Simulation summary

Σ = 3 [1-10] (77-5)//(-1 -1 11) asymmetrical tilt boundary in NaCl-type MgO; r2SCAN (remark: from thin grains and few k-points, so it can be tenths of an eV off; the two grains' band edges are offset, which narrows the gap; a lower structure may exist); position of the highest occupied level relative to the bulk valence band edge: 0.41 eV; lowest empty level referenced to the bulk CBM: -1.44 eV
symmetric Σ17 (410) tilt boundary about [001] in diamond-structured Si; PBEsol (remark: from thin grains and few k-points, so it can be tenths of an eV off); position of the highest occupied level relative to the bulk valence band edge: -0.20 eV; lowest empty level referenced to the bulk CBM: 0.21 eV
SnO2 (rutile) (102)[010] STGB; PBEsol (remark: from thin grains and few k-points, so it can be tenths of an eV off); position of the highest occupied level relative to the bulk valence band edge: 0.02 eV; lowest empty level referenced to the bulk CBM: -0.11 eV
(-201) twin boundary in monoclinic HfO2; PBEsol (remark: from thin grains and few k-points, so it can be tenths of an eV off; the two grains' band edges are offset, which narrows the gap); position of the highest occupied level relative to the bulk valence band edge: 0.01 eV; lowest empty level referenced to the bulk CBM: 0.08 eV
(112) interface between twin-related β-Ga2O3 domains; r2SCAN (remark: from thin grains and few k-points, so it can be tenths of an eV off; the two grains' band edges are offset, which narrows the gap); position of the highest occupied level relative to the bulk valence band edge: 0.30 eV; lowest empty level referenced to the bulk CBM: -0.15 eV
Σ11 (113)[1-10] symmetric tilt grain boundary in diamond-cubic C; r2SCAN (remark: from thin grains and few k-points, so it can be tenths of an eV off); position of the highest occupied level relative to the bulk valence band edge: -0.22 eV; lowest empty level referenced to the bulk CBM: -0.56 eV
the (-101) twin boundary in monoclinic ZrO2; PBEsol (remark: from thin grains and few k-points, so it can be tenths of an eV off); position of the highest occupied level relative to the bulk valence band edge: 0.07 eV; lowest empty level referenced to the bulk CBM: 0.01 eV
TiO2 (rutile) (111)[1-10] STGB; r2SCAN (remark: from thin grains and few k-points, so it can be tenths of an eV off; the two grains' band edges are offset, which narrows the gap; may depend on the cell's size); position of the highest occupied level relative to the bulk valence band edge: -0.13 eV; lowest empty level referenced to the bulk CBM: 0.07 eV